DFT results

* Ca2Os2Si2C [No. 12]: r²SCAN+SOC mean density of states in a window of roughly ±0.4 eV centred on EF 0.345 states/eV per atom
* ordered HfSi0.5Ge0.5 [No. 31]: SCAN mean density of states in a window of roughly ±0.4 eV centred on EF 0.256 states/eV per atom